| formula | system | method | remark | result |
|---|---|---|---|---|
| the gas-phase reaction RuCp2 + Si(NH2)4 → Ru(NH2)Cp + Si(NH2)3(cyclo[CHCHCHCHCH]) | second reactant: a molecular model of an amino group; surface modeled: silicon nitride | transition-state theory with Eckart tunneling on r²SCAN-D4//ωB97X-D3(BJ) | not checked against measurements; in ωB97M-V at 300 °C it's limited by the products' separation, so only an upper bound; a second search found a slower path, over a saddle | log10 of the high-pressure-limit rate constant (cm³ molecule⁻¹ s⁻¹) at 200 °C -42.8; log10 of the high-pressure-limit rate constant (cm³ molecule⁻¹ s⁻¹) at 300 °C -36.3; log10 of the high-pressure-limit rate constant (cm³ molecule⁻¹ s⁻¹) at 400 °C -32.2 |
| gas-phase Ir(EtCp)(CO)_2 + OH ⟶ Ir(cyclo[C(CH2CH2)CHCHCHCH])(CO)2 + H2O | - | transition-state theory with Eckart tunneling on r²SCAN-D4//ωB97X-D3(BJ) | not checked against measurements | log10 of the high-pressure-limit rate constant (cm³ molecule⁻¹ s⁻¹) at 100 °C -9.6; log10 of the high-pressure-limit rate constant (cm³ molecule⁻¹ s⁻¹) at 200 °C -10.2; log10 of the high-pressure-limit rate constant (cm³ molecule⁻¹ s⁻¹) at 300 °C -10.7; log10 of the high-pressure-limit rate constant (cm³ molecule⁻¹ s⁻¹) at 400 °C -11.0 |